Task: estimate the GGA-PBEsol result for N at a vacancy of Cu near Cu on Al's site in Cu2Al3 (space group P-3m1) (replacing one 2d Al atom) (remark: not checked against measurements).
Answer: formation energy relative to that of interstitial N next to a vacancy of Al, vacancy on the 2d Al site, in a hole beside the vacant site -1.32 eV